[r2SCAN+rVV10] CaSn(H2PO2)6 [R-3]: tin 5s occupation number per atom = 0.6, tin 5s band centre (filled states only, valence band top at zero) = -7.88 eV, tin 5p occupation number per atom = 1.0, tin 5p band centre (filled states only, valence band top at zero) = -5.37 eV, hydrogen 1s occupation number per atom = 1.0, hydrogen 1s band centre (filled states only, valence band top at zero) = -3.97 eV
[r²SCAN] CeYSeS [R3m]: sulfur 3p occupation number per atom = 4.5, DOS-weighted average of E − E_F over occupied S 3p states = -5.24 eV
[r²SCAN] LaPdAuAl2 [P4/nmm]: lanthanum 5d occupation number per atom = 2.1, DOS-weighted average of E − E_F over occupied La 5d states = -2.22 eV, lanthanum 4f occupation number per atom = 0.1, DOS-weighted average of E − E_F over occupied La 4f states = -1.81 eV, palladium 4d occupation number per atom = 9.3, DOS-weighted average of E − E_F over occupied Pd 4d states = -3.61 eV
[r²SCAN] Co4Ga3Al [P4/mmm, no. 123]: cobalt 3d occupation number per atom = 8.0, DOS-weighted average of E − E_F over occupied Co 3d states = -1.82 eV, gallium 4s occupation number per atom = 1.0, DOS-weighted average of E − E_F over occupied Ga 4s states = -7.81 eV, gallium 4p occupation number per atom = 2.4, DOS-weighted average of E − E_F over occupied Ga 4p states = -4.62 eV
[r²SCAN] La3Pt4Ga7 [C2/m]: lanthanum 5d occupation number per atom = 2.2, DOS-weighted average of E − E_F over occupied La 5d states = -2.94 eV, lanthanum 4f occupation number per atom = 0.2, DOS-weighted average of E − E_F over occupied La 4f states = -2.09 eV, platinum 5d occupation number per atom = 8.9, DOS-weighted average of E − E_F over occupied Pt 5d states = -3.62 eV
[r2SCAN+rVV10] C7H6AgF3N2O2 [P-1]: nitrogen 2p occupation number per atom = 3.9, nitrogen 2p band centre (filled states only, valence band top at zero) = -5.55 eV, hydrogen 1s occupation number per atom = 0.6, hydrogen 1s band centre (filled states only, valence band top at zero) = -6.86 eV, fluorine 2p occupation number per atom = 5.1, fluorine 2p band centre (filled states only, valence band top at zero) = -6.86 eV
[r2SCAN+rVV10] Ca2CdSbP [Cmc21, no. 36]: cadmium 4d occupation number per atom = 10, cadmium 4d band centre (filled states only, valence band top at zero) = -9.30 eV, antimony 5s occupation number per atom = 1.8, antimony 5s band centre (filled states only, valence band top at zero) = -9.25 eV, antimony 5p occupation number per atom = 4.8, antimony 5p band centre (filled states only, valence band top at zero) = -2.15 eV
[r2SCAN+U] Mo5O12F3 [P1, no. 1]: molybdenum 4d occupation number per atom = 3.4, molybdenum 4d band centre (filled states only, valence band top at zero) = -5.62 eV, oxygen 2p occupation number per atom = 4.7, oxygen 2p band centre (filled states only, valence band top at zero) = -4.37 eV, fluorine 2p occupation number per atom = 5.6, fluorine 2p band centre (filled states only, valence band top at zero) = -5.25 eV
[r2SCAN+rVV10] MgCd2I6 [C2/m, no. 12]: cadmium 4d occupation number per atom = 10, cadmium 4d band centre (filled states only, valence band top at zero) = -7.75 eV, iodine 5p occupation number per atom = 5.6, iodine 5p band centre (filled states only, valence band top at zero) = -1.54 eV
[r2SCAN+rVV10] C12H14BrCuN2 [P-1]: nitrogen 2p occupation number per atom = 3.2, nitrogen 2p band centre (filled states only, valence band top at zero) = -5.69 eV, hydrogen 1s occupation number per atom = 0.6, hydrogen 1s band centre (filled states only, valence band top at zero) = -6.63 eV, copper 3d occupation number per atom = 9.7, copper 3d band centre (filled states only, valence band top at zero) = -0.96 eV
[r2SCAN+rVV10] Rb3CuTe2 [R-3c]: tellurium 5p occupation number per atom = 5.2, tellurium 5p band centre (filled states only, valence band top at zero) = -1.02 eV
[r²SCAN] spinel Y2ZnS4: yttrium 4d occupation number per atom = 1.7, zinc 3d occupation number per atom = 10, zinc 3d band centre (filled states only, valence band top at zero) = -6.03 eV, sulfur 3p occupation number per atom = 4.9, sulfur 3p band centre (filled states only, valence band top at zero) = -1.79 eV
[r²SCAN] Rb2PaUO6 [P4/mmm, no. 123]: uranium 6d occupation number per atom = 1.6, uranium 6d band centre (filled states only, valence band top at zero) = -4.28 eV, uranium 5f occupation number per atom = 2.6, uranium 5f band centre (filled states only, valence band top at zero) = -1.94 eV, oxygen 2p occupation number per atom = 4.7, oxygen 2p band centre (filled states only, valence band top at zero) = -3.36 eV
[r²SCAN] Hf3Zn4Al2 [C2/m, no. 12]: hafnium 5d occupation number per atom = 3.5, DOS-weighted average of E − E_F over occupied Hf 5d states = -2.11 eV, zinc 3d occupation number per atom = 9.9, DOS-weighted average of E − E_F over occupied Zn 3d states = -7.50 eV, aluminum 3p occupation number per atom = 2.9, DOS-weighted average of E − E_F over occupied Al 3p states = -3.04 eV
[r²SCAN] Pd2GaTe [P21/c]: palladium 4d occupation number per atom = 9.2, DOS-weighted average of E − E_F over occupied Pd 4d states = -3.41 eV, gallium 4s occupation number per atom = 1.2, DOS-weighted average of E − E_F over occupied Ga 4s states = -6.73 eV, gallium 4p occupation number per atom = 2.0, DOS-weighted average of E − E_F over occupied Ga 4p states = -3.79 eV
[r2SCAN+U] ZnNiFe4O8 [R3m]: oxygen 2p occupation number per atom = 5.2, oxygen 2p band centre (filled states only, valence band top at zero) = -3.27 eV
[r²SCAN] Sc4Ag2In5 [P2/m, no. 10]: scandium 3d occupation number per atom = 1.8, DOS-weighted average of E − E_F over occupied Sc 3d states = -1.59 eV, silver 4d occupation number per atom = 9.7, DOS-weighted average of E − E_F over occupied Ag 4d states = -5.43 eV, indium 5s occupation number per atom = 1.2, DOS-weighted average of E − E_F over occupied In 5s states = -5.72 eV
[r2SCAN+rVV10] C14H20Se4 [P21/c, no. 14]: carbon 2p occupation number per atom = 3.2, hydrogen 1s occupation number per atom = 0.7, hydrogen 1s band centre (filled states only, valence band top at zero) = -5.72 eV, selenium 4p occupation number per atom = 4.0, selenium 4p band centre (filled states only, valence band top at zero) = -3.34 eV
[r2SCAN+rVV10] Rb4H3Cl [Cmmm, no. 65]: rubidium 4p occupation number per atom = 6.0, rubidium 4p band centre (filled states only, valence band top at zero) = -10.55 eV, hydrogen 1s occupation number per atom = 1.6, hydrogen 1s band centre (filled states only, valence band top at zero) = -0.47 eV, chlorine 3p occupation number per atom = 5.8, chlorine 3p band centre (filled states only, valence band top at zero) = -2.87 eV
[r²SCAN] K2CoAgH6 [P-3m1]: potassium 3p occupation number per atom = 6.0, potassium 3p band centre (filled states only, valence band top at zero) = -13.50 eV, cobalt 3d occupation number per atom = 8.0, cobalt 3d band centre (filled states only, valence band top at zero) = -0.74 eV, silver 4d occupation number per atom = 9.8, silver 4d band centre (filled states only, valence band top at zero) = -3.29 eV
[r²SCAN] CaVSeO6 [P-31c, no. 163]: vanadium 3d occupation number per atom = 2.9, vanadium 3d band centre (filled states only, valence band top at zero) = -3.72 eV, selenium 4p occupation number per atom = 1.4, selenium 4p band centre (filled states only, valence band top at zero) = -7.91 eV, oxygen 2p occupation number per atom = 4.8, oxygen 2p band centre (filled states only, valence band top at zero) = -4.11 eV
[r²SCAN] Mg3BN3 [P63/m, no. 176]: boron 2p occupation number per atom = 1.3, boron 2p band centre (filled states only, valence band top at zero) = -4.21 eV, nitrogen 2p occupation number per atom = 4.7, nitrogen 2p band centre (filled states only, valence band top at zero) = -2.35 eV
[r²SCAN] AgZn2GaSe4 [Pm, no. 6]: gallium 4p occupation number per atom = 1.7, selenium 4p occupation number per atom = 4.9, DOS-weighted average of E − E_F over occupied Se 4p states = -3.50 eV
[r2SCAN+U] Bi5V2O12 [C2, no. 5]: bismuth 6s occupation number per atom = 1.8, bismuth 6s band centre (filled states only, valence band top at zero) = -8.54 eV, bismuth 6p occupation number per atom = 1.2, bismuth 6p band centre (filled states only, valence band top at zero) = -4.31 eV, vanadium 3d occupation number per atom = 2.9, vanadium 3d band centre (filled states only, valence band top at zero) = -3.82 eV
[r²SCAN] Ba2PdPt4Sn3 [P-4m2, no. 115]: tin 5s occupation number per atom = 1.6, DOS-weighted average of E − E_F over occupied Sn 5s states = -7.63 eV, tin 5p occupation number per atom = 2.9, DOS-weighted average of E − E_F over occupied Sn 5p states = -3.26 eV
[r²SCAN] Ru2GeSi [P4/mmm, no. 123]: ruthenium 4d occupation number per atom = 7.5, DOS-weighted average of E − E_F over occupied Ru 4d states = -3.33 eV, germanium 4s occupation number per atom = 1.3, DOS-weighted average of E − E_F over occupied Ge 4s states = -10.09 eV, germanium 4p occupation number per atom = 2.5, DOS-weighted average of E − E_F over occupied Ge 4p states = -5.38 eV
[r2SCAN+rVV10] Ba3La3YSe8 [R-3m, no. 166]: barium 5p occupation number per atom = 6.0, DOS-weighted average of E − E_F over occupied Ba 5p states = -14.35 eV, lanthanum 5d occupation number per atom = 1.9, lanthanum 4f occupation number per atom = 0.2, DOS-weighted average of E − E_F over occupied La 4f states = -3.20 eV, yttrium 4d occupation number per atom = 1.8
[r2SCAN+rVV10] Ba3In2I8 [C2/m, no. 12]: barium 5p occupation number per atom = 6.0, barium 5p band centre (filled states only, valence band top at zero) = -12.91 eV, indium 5s occupation number per atom = 2.0, indium 5s band centre (filled states only, valence band top at zero) = -2.65 eV, indium 5p occupation number per atom = 1.0, iodine 5p occupation number per atom = 5.6
[r2SCAN+rVV10] C20H12N2O2 [P-1, no. 2]: nitrogen 2p occupation number per atom = 3.5, nitrogen 2p band centre (filled states only, valence band top at zero) = -6.56 eV
[r2SCAN+rVV10] C31H24N9O [P1, no. 1]: carbon 2p occupation number per atom = 2.6, carbon 2p band centre (filled states only, valence band top at zero) = -5.89 eV, hydrogen 1s occupation number per atom = 0.7, hydrogen 1s band centre (filled states only, valence band top at zero) = -6.22 eV, oxygen 2p occupation number per atom = 4.2, oxygen 2p band centre (filled states only, valence band top at zero) = -4.20 eV
[r²SCAN] CaLa3VO8 [Cmcm]: oxygen 2p occupation number per atom = 4.8, oxygen 2p band centre (filled states only, valence band top at zero) = -1.97 eV
[r²SCAN] Sr3In4Ga2 [C2/m]: gallium 4p occupation number per atom = 2.5, DOS-weighted average of E − E_F over occupied Ga 4p states = -2.54 eV